DFT results

According to r2SCAN meta-GGA, monoclinic Ni2CaB2 (C2/c) has an average nearest-neighbor distance at the 18-coordinate Ca site of 2.988 Å.